Computed values

Formula & Space group & Case & Method & Result \\
\hline
IrAlF6 & R-3 & neutral Al vacancy, 32-atom cell & HSE06 hybrid DFT & average outward displacement of the defect's nearest neighbors 0.234 Å; largest displacement magnitude among host-lattice atoms 0.241 Å \\
HfNb2TiO8 & Imm2 & (010) surface plane, 10.1 Å thick & DFT (PBEsol) & N(E) within ~0.2 eV of EF 0.422 states/eV per atom \\
Cs2AgAuCl2Br4 & I4/mmm & - & DFT (PBEsol) & lowest Γ-point phonon frequency excluding acoustic modes (imaginary reported as negative) 20.76 cm^-1 \\
Ca3Mg2Ga & Cmmm & - & HSE06 hybrid DFT & N(E) within ~0.4 eV of EF 0.539 states/eV per atom \\
Sr2MgRh4Ge3 & P-4m2 & neutral antisite Ge on the Rh sublattice (Ge_Rh) (site 2 of 3), 30 atoms/cell & r2SCAN meta-GGA & average outward displacement of the defect's nearest neighbors 0.077 Å; largest displacement magnitude among host-lattice atoms 0.079 Å \\
Ca3In4Ge2 & P31m & - & HSE06 hybrid DFT & N(E) within ~0.4 eV of EF 0.313 states/eV per atom \\
PbCd3Se4 & I-42m & - & MACE-MPA-0 (machine-learned potential) & ΔEf -0.55 eV/atom \\
Cs2AgAuTe2 & P-6m2 & (11-20) surface plane, 7.1 Å thick & HSE06 hybrid DFT & calculated minimum direct band gap 2.377 eV \\
InAl3Ga2PAs5 & Cm & - & DFT (PBEsol) & directionally averaged hole effective mass (harmonic mean) 0.166 m₀; E_mix (ref. InAl5PAs5 and InGa5PAs5, both Cm) 2.861 meV/atom \\
K2UO4 & I4/mmm & (001) surface, 6.6 Å film & HSEsol & calculated band gap Eg 4.01 eV \\
Sr3Zn2Sn2 & C2/m & - & r2SCAN meta-GGA & lattice parameter a 6.712 Å; b lattice parameter 19.29 Å; cell length c 4.597 Å \\
La2Pd3Zn4Al & P-4m2 & - & HSE06 hybrid DFT & N(E) within ~0.4 eV of EF 0.465 states/eV per atom \\